Simulation summary

According to AM05, rhombohedral LaCuO3 has a near-Fermi-level density of states (DOS, window half-width ≈ 0.4 eV) of 0.271 states/eV per atom.
At the GGA-PBEsol level, LaZnHfAs3 in P21/m, No. 11 (+1.2% uniaxial strain along [001]) shows a near-Fermi-level density of states (DOS, window half-width ≈ 0.4 eV) of 0.149 states/eV per atom, a total energy per atom referenced to zero strain of 0.853 meV/atom and a uniaxial tensile stress (negative in compression) of 1.046 GPa.
According to HSEsol, L12 PtNi3 in Pm-3m (spins alternating (111) planes) has a near-Fermi-level density of states (DOS, window half-width ≈ 0.4 eV) of 0.452 states/eV per atom and a maximum local spin moment of 1.023 μB.
According to GGA-PBEsol, MnFe2PtNi2 in P4mm, No. 99 (+1% biaxial strain in the (001) plane) (remark: doubtful) has a near-Fermi-level density of states (DOS, window half-width ≈ 0.4 eV) of 0.949 states/eV per atom, a maximum local spin moment of 3.273 μB, a total energy per atom referenced to zero strain of 1.509 meV/atom and a mean in-plane stress σ∥ (positive = tensile) of 2.134 GPa.